DFT results

The (1 1 0) surface plane of ordered CoGa0.8Al0.2 [P4/mmm] (4.0 Å thick) was studied in PBEsol, where its surface energy σ equals 2.00 J/m².
BaRh2GeP [I4mm] was studied in PBEsol, where its heat of formation equals -0.93 eV per atom.
Within rMS-RPBEl, HfMo2N3 [P6322] is found to have a N(E) within ~0.4 eV of EF of 0.403 states/eV per atom.
Within GAM, Sc2CoSi2 [C2/m] is found to have a N(E) within ~0.4 eV of EF of 0.708 states/eV per atom.
TaNbMoRh [F-43m] was studied in HSE12, where its N(E) within ~0.4 eV of EF equals 0.669 states/eV per atom.
A neutral missing Mo atom (VMo) (site 1 of 2) in ordered Ta0.5Nb0.5Mo2P3 [P-6m2] (periodic cell with 48 atoms) was studied in SOGGA, where its N(E) within ~0.4 eV of EF equals 0.427 states/eV per atom.
Within HSE06, a neutral missing Zr atom (VZr) (site 2 of 2) in Zr4SnC2Se [P-6m2] (periodic cell with 32 atoms) (remark: doubtful) is found to have a N(E) within ~0.4 eV of EF of 0.220 states/eV per atom.
Within SevenNet-l3i5 (machine-learned potential), Al25Te2P27 [Imm2] (middle one of the dopant pairs) (remark: doubtful) is found to have a pair association energy (negative favors association) of -0.051 eV.
Within r2SCAN, the (10-10) surface plane of GdCuCd [P-62m] (6.4 Å thick) is found to have a N(E) within ~0.2 eV of EF of 0.765 states/eV per atom, a spin polarization P close to the Fermi level of 34.64 % and a maximum spin magnetic moment on a single atom of 7.456 μ_B.
The (1 0 1) surface plane of BaPbCl4 [P4/mmm] (4.1 Å thick) was studied in optB88-vdW, where its surface energy σ equals 0.35 J/m².
CaZrNbVO8 [I-4m2] was studied in PBEsol, where its mean atomic volume equals 13.1 Å^3/atom.
Within r2SCAN, the (0001) surface of Ni3Sn-type La3Al [P63/mmc] (10.7 Å film) is found to have a surface energy σ of 0.85 J/m².